Simulation summary

compound, symmetry, system, method, remark, result
IrO2 (iridium(IV) oxide), "Pa-3, #205", -, DFT-LDA, "doubtful: the average over energy may be far from the value at the Fermi level itself, and can even change the other way", density of states within about 0.4 eV of the Fermi level 0.621 states/eV per atom
SrCa3Zn2, P4mm, "neutral Ca vacancy (13-fold site), 24-atom cell", r2SCAN meta-GGA, -, density of states within about 0.4 eV of the Fermi level 0.840 states/eV per atom
La2Ni2Sn, P4/mbm, -, PET-OMat-S (machine-learned potential), -, shear modulus (Hill average) 20.82 GPa; Young's modulus (Hill average) 56.61 GPa; elastic constant C11 83.22 GPa; elastic constant C12 57.91 GPa; elastic constant C13 58.85 GPa; elastic constant C33 86.65 GPa
Co6Fe5Mn, "Immm, #71", "neutral interstitial B atom, 24-atom cell, μi = μi(pure element)", HSE06 hybrid DFT, doubtful: it includes the strain energy of another functional's geometry, defect formation energy 2.60 eV
ZnSr2PAs, "Cmc2_1, #36", -, r2SCAN+D3(BJ)-ATM, -, computed band gap 0.95 eV
RbLiBr2, Immm, "(100) surface, 10.7 Å film", HSE06 hybrid DFT, -, ionization potential 6.67 eV
RbNaPb2As2, P3m1, -, GW (G0W0 from PBEsol), -, computed smallest direct gap 0.773 eV
Ga3In3SeTe5, "Cm, #8", "nanosheet, layer count 2", HISS, doubtful, ionization potential 5.58 eV